When the gas-phase reaction Al(C2H5)3 → Al(C2H5) + CH3CH2CH2CH3 is calculated with RPBE//PBE0-D3(BJ) (remark: not checked against measurements), the reaction enthalpy at 298 K is 101.0 kJ/mol.
We ran r2SCAN on aluminum nitride (AlN) (P6_3mc) (wurtzite structure, under a constant hydrostatic tension of 2 GPa, in shear on (0001) along [1-100], other stresses relaxed, stress and strain counted from the hydrostatic state) and found that its strain enthalpy ΔH at shear strain γ = 21% is 158.0 meV/atom, its strain enthalpy ΔH at shear strain γ = 24.5% is 206.8 meV/atom, its strain enthalpy ΔH at shear strain γ = 28% is 258.1 meV/atom, its strain enthalpy ΔH at shear strain γ = 29.6% is 282.0 meV/atom, its strain enthalpy ΔH at shear strain γ = 31.5% is 309.9 meV/atom and its strain enthalpy ΔH at shear strain γ = 35% is 357.8 meV/atom.
We ran r2SCAN on an O atom (bonded to 2 In and 1 Ga; 3.58 Å from the defect) at an O vacancy holding one H (charge -1; as H on metal; the missing O was bonded to 1 In and 2 Ga; nearest metals In at 1.6 Å, Ga at 1.7 Å, Ga at 2.0 Å, Zn at 3.4 Å and In at 3.8 Å) in amorphous multicomponent oxide with In, Ga and Zn cations in a mole ratio of 1:2:1 (remark: such values missed their lab check; a learned potential made the glass; metals trap two of the electrons, and in HSE06 such forms are almost never as stable as charge +1) and found that its nuclear quadrupole coupling constant C_Q of ¹⁷O is 5.00 MHz and its asymmetry ηQ of the quadrupole coupling tensor is 0.46.
When gaseous MoBr4 is calculated with r2SCAN-D4//ωB97X-D3(BJ) (remark: the singlet is spin-contaminated, so the true gap may be twice this), the ES − ET is 41.5 kJ/mol.
When a substitutional Au dopant neighboring a H interstitial (Au_{Si}–H_{i}) in silicon-I (charge 0, spin 1, about Cs symmetry, nucleus: Si with 4 Si at 2.36 to 2.37 Å, 6.01 Å from the atom with the most spin, mean of 2 alike) is calculated with DD-PBE0 on HSE06 geometries (remark: the ground state is unsure; the isotropic part lacks core polarization), the ²⁹Si isotropic hyperfine coupling constant is -9.92 MHz and the silicon-29 dipolar hyperfine coupling constant (A∥ − A_iso)/2 is -2.21 MHz.
We ran HSE06 on r2SCAN+rVV10 geometries on SrTiO3 perovskite with 2 Ta on Ti sites and 1 strontium vacancy per 8 f.u. (lowest arrangement found, stress-free, space group P2) (remark: not checked against measurements) and found that its calculated energy gap is 3.49 eV.
We ran r2SCAN+rVV10 on cleavage on the (0001) plane of MoS2 (P63/mmc) (2H polytype, cut between atomic planes 3.10 Å apart, with S outermost on both sides) and found that its cohesive stress at a rigid separation of 0.15 Å is 0.96 GPa, its cohesive stress at a rigid separation of 0.3 Å is 1.50 GPa, its cohesive stress at a rigid separation of 0.45 Å is 1.74 GPa, its cohesive stress at a rigid separation of 0.6 Å is 1.84 GPa, its cohesive stress at a rigid separation of 0.64 Å is 1.85 GPa and its cohesive stress at a rigid separation of 0.8 Å is 1.80 GPa.
We ran ωB97M-V/SMD//B3LYP-D4 with no outer waters on [Ba(H3SiO4)(H2O)7]+ in aqueous media (dodecahedral, singlet, ligand bound by 1 OH, protonated at O ×2 and coordinated O; ligand, in any protonation state: silicate) and found that its ε_HOMO is -10.383 eV, its LUMO energy (may be a diffuse state) is 0.257 eV, its ΔE_solv (continuum model) is -373.5 kJ/mol and its molecular dipole moment referenced to the center of mass is 17.32 D.
We ran PBEsol ΔSCF on r2SCAN+rVV10 geometries on a surface Ir atom (bonded to 9 Ir, and to C of the adsorbate; 0.1 Å above the adsorbate-free surface's top heavy atom; one of 2 alike) beside intact adsorbed RuCp2 on bare Ir(111) (coverage 0.98 per nm²) (remark: its lab check passed, but had no case like this; partly dissociated, with a bond stretched by over 18%; at best metastable, as a reacted form is lower) and found that its Ir 4f7/2 binding energy (referenced to the Fermi level, calibrated to one measured line) is 60.53 eV and its Ir 4f7/2 binding energy shift relative to the substrate peak is -0.28 eV.
We ran harmonic transition-state theory on rev-vdW-DF2 on SiI2N(C(CH3)(NCH3))(CH3)* → Me-amd* + SiI2* on the Co/Si-terminated CoSi(100) surface (Me-amd: N,N'-dimethylacetamidinate) (remark: this method missed its lab check on barriers; further bonds break past the saddle) and found that its decadic logarithm of the forward rate coefficient in s⁻¹ at 200 °C is 12.0, its decadic logarithm of the forward rate coefficient in s⁻¹ at 300 °C is 12.2, its decadic logarithm of the forward rate coefficient in s⁻¹ at 400 °C is 12.3 and its log10 of the reverse rate constant in s⁻¹ at 300 °C, per site at unit coverages is 3.4.
We ran r2SCAN+rVV10 on t-phase HfO2 (space group P42/nmc) with 6.25 cation% Al and 6.25 cation% Nb (clamped to the polar phase's (001) plane at 0% biaxial strain, in its own lowest orientation, one quasi-random Hf28Al2Nb2O64 cell) (remark: the tetragonal cell is distorted, and is tetragonal only on average) and found that its effective coordination number around O is 3.0 and its mean bond length at O sites is 2.082 Å.
We ran HSE06 ΔSCF on a Zn atom (bonded to 4 O at 1.98 to 2.07 Å; 0.5 Å into the ZnO from the interface) in a stack of a-Al2O3/ZnO(11-20) (remark: atoms' shifts narrowly missed their lab check; one small model of the interface) and found that its Zn 2p BE shift (reference: mean peak position inside the ZnO) is 0.37 eV.
When the (0001) surface of pentatitanium trisilicide (Ti5Si3) (P6_3/mcm) (outer planes as cut: Ti2/Ti3Si3/Ti2/Ti3Si3 at depths of 0.0/1.3/2.6/3.8 Å) is calculated with RPBE//rev-vdW-DF2 (remark: not checked against measurements), the work function Φ is 2.81 eV. When Ti5Si3 (P63/mcm) is measured, the work function is 3.71 eV.
When gaseous SeO2(OH) (name: hydroxodioxoselenium) is calculated with ωB97M-V without VV10//ωB97X-D3(BJ), the total dipole moment is 2.59 D.
When a free-standing (112) film of 6 cation layers cut from anatase (I41/amd) TiO2 (with 1 × (O replaced by 2 F) on each face per 29 Å² cell) is calculated with HSE06 on r2SCAN+rVV10 geometries (remark: not checked against measurements; the k-mesh can miss a band edge), the ionization energy averaged over both surfaces is 9.56 eV, the E_vac − E_CBM averaged over both faces is 5.65 eV and the calculated energy gap (counting any surface states) is 3.91 eV.
When a freestanding ZrO2 membrane with (111) faces and 5 cation layers, derived from the polar oIII polymorph (Pca2_1) (polar axis c, with 2 × (O replaced by NH) on each face per 46 Å² cell) is calculated with LDA on r2SCAN+rVV10 geometries (remark: not checked against measurements; includes the effect of the field from its faces' net charge), the surface excess energy per unit area, averaged over the top and bottom surfaces and referenced to the crystal and free NH3 and H2O at 0 K is 2.171 J/m^2, the E_form referenced to monoclinic P21/c bulk and free molecular NH3 and H2O at 0 K is 660.2 meV per cation and the reaction energy ΔE per replacement of O with NH on the pristine film, consuming NH3 and releasing H2O (negative if favourable) is 0.910 eV.
When dissociative electron capture by gaseous MoO2Cl(OH) to give MoOCl(OH)⁻ and atomic oxygen is calculated with CCSD(T)//ωB97X-D3(BJ) (remark: not checked against measurements; some of this molecule's thresholds have a large triples correction), the thermochemical threshold at 0 K is 4.66 eV.
We ran B3LYP-D4/C-PCM with no outer waters on the aqueous [Fe(C2H7O7P2)(H2O)4]²⁺ ion (octahedral, sextet, ligand bound by 2 phosphoryl O, protonated at alcohol O and phosphoryl O ×3; ligand, in any protonation state: 1-hydroxyethane-1,1-diphosphonate) and found that its max. harmonic vib. freq. is 3803 cm^-1.
When an O atom (neighbours In at 2.12 Å (which has 5 O), In at 2.13 Å (5 O), In at 2.21 Å (5 O), In at 2.44 Å (6 O); 1.59 Å from the defect) at an O vacancy (charge +2; the missing O was bonded to 3 In; nearest metals In at 2.3 Å, In at 2.4 Å, In at 2.5 Å, In at 2.8 Å and Ga at 3.7 Å) in amorphous ternary oxide containing indium and gallium in a mole ratio of 3 to 1 (1 eV broadening, energy scale calibrated to ZnO's measured peak) is calculated with LAK with a full core hole on r2SCAN geometries (remark: not checked against measurements; a learned potential made the glass), the peak absorption cross section at the oxygen K edge (1st peak out of 5) is 1.17 Mb, the absolute height of the 2nd of 5 peaks in the oxygen K-edge absorption spectrum is 0.60 Mb, the O K-edge NEXAFS cross section at the 3rd of 5 maxima is 0.50 Mb, the σ_peak (O K-edge, peak 4 of 5) is 0.41 Mb and the σ_peak (O K-edge, peak 5 of 5) is 0.39 Mb.
When the 180° domain wall on (21-30) in wurtzite CuI (an IDB* with a kink every 2½ cells, whose step moves those kinks) is calculated with PBEsol (remark: not checked against measurements; a lower form on the path isn't counted), the domain-wall energy is 12 mJ/m² and the ΔE‡ for a one-step displacement of the whole domain wall, per wall area is 43.1 mJ/m².
When an ordered monolayer of the carboxylic acid C11H5F17O2 (R-COOH → RCOO* + H*, R = 1H,1H,2H,2H-perfluorodecyl, H* on a surface anion) on bare Cu2O(111) (3.23 molecules per nm², 1 per cell) is calculated with BEEF-vdW on rev-vdW-DF2 geometries (remark: not checked against measurements; a non-stoichiometric surface may be more stable; includes a rearrangement of the surface), the per-molecule reaction energy ΔEr (from the uncoated surface and gaseous reactant, ΔEr < 0 favorable) is -2.25 eV.
When the reaction O-H* + Hf(NO3)4 → O-Hf(NO3)3* + HNO3 on methylated amorphous SiO2 with 2.8 × 10¹⁴ Si-CH3/cm² and 1.4 × 10¹⁴ OH/cm² (SiOCH model) (1.45 nm² cell) is calculated with HSE06-D3(BJ)//r2SCAN+rVV10 (remark: not checked against measurements; one patch of a glass that a learned potential made; other bonds change too; the product isn't quite the equation's; the slab may have a lower form), the ΔE, separated reactants → separated products is -0.32 eV.
When one Sr atom on free-standing monolayer 1H-MoS2 with a vacancy of one Mo and all its six S neighbours is calculated with r2SCAN+rVV10 (remark: not checked against measurements; the empty opening is metastable; leaving the opening costs more), the out-of-plane migration barrier through the layer from the landing site is 1.35 eV.
We ran DD-PBE0 on HSE06 geometries on Si on N's site in β-Si3N4 (P63/m) (charge +2, spin 1/2, on the N site with 3 Si at a mean 1.73 Å, about C1 symmetry, nucleus: N with 3 Si at 1.68 to 1.75 Å, 3.03 Å from the atom with the most spin) and found that its a_iso(¹⁴N) is 17.8 MHz, its nitrogen-14 anisotropic hyperfine parameter (A∥ − a)/2 is 5.15 MHz, its e²Qq/h (¹⁴N) is -1.70 MHz and its Voronoi atomic spin population ρ is 0.094 electrons.